fcc titanium, point defect V$_{\mathrm{Ti}}$ (q = 0), 27-atom cell, μ$_{i}$ = μ$_{i}$(pure element)
functional: PET-OMat-S (machine-learned potential)
defect formation energy: 1.60 eV
lab value: Ti (P63/mmc): vacancy formation energy = 1.27 eV

Al4C3 (space group C2/m), neutral Al vacancy (site 2 of 2), under +1.2% of biaxial strain in the (11-20) plane, 28-atom cell, Al-rich
functional: DFT (LDA)
remark: doubtful: it includes the strain energy of another functional's geometry
defect formation energy: 4.83 eV